Crystal; Symmetry; Functional; Total magnetic moment per atom [μ_B/atom]
tetragonal Al2 Hf3; No. 136; r2SCAN; 0.00